{"compound": "Laves phase Ti₂Ni₃Si", "method": "r2SCAN meta-GGA", "bulk modulus B [GPa]": 198}
{"compound": "MgVO2", "space_group": "I41/amd", "method": "r2SCAN meta-GGA", "bulk modulus B [GPa]": 181}
{"compound": "CaCdHf₂O₆", "space_group": "#148", "method": "r2SCAN meta-GGA", "bulk modulus B [GPa]": 149}
{"compound": "TaCoSi", "space_group": "Pnma", "method": "DFT (PBEsol)", "bulk modulus B [GPa]": 251}
{"compound": "ZrTa₃W₄", "space_group": "#229", "method": "r2SCAN meta-GGA", "bulk modulus B [GPa]": 234}
{"compound": "Sr₂BeSi₂O₇", "space_group": "#113", "method": "r2SCAN meta-GGA", "bulk modulus B [GPa]": 113}
{"compound": "NiSi2", "space_group": "Fm-3m", "method": "r2SCAN meta-GGA", "bulk modulus B [GPa]": 162}
{"compound": "Ta₄NiAs", "space_group": "#97", "method": "r2SCAN meta-GGA", "bulk modulus B [GPa]": 232}
{"compound": "WNiP", "space_group": "P-62m", "method": "DFT (PBEsol)", "bulk modulus B [GPa]": 279}
{"compound": "Y2Zr2Cu2O", "space_group": "I4/mmm", "method": "r2SCAN meta-GGA", "bulk modulus B [GPa]": 107}
{"compound": "Ti₃V₅C₃", "space_group": "#123", "method": "r2SCAN meta-GGA", "bulk modulus B [GPa]": 193}
{"compound": "MoTe₃O₁₂", "space_group": "#2", "method": "r²SCAN+rVV10", "bulk modulus B [GPa]": 104}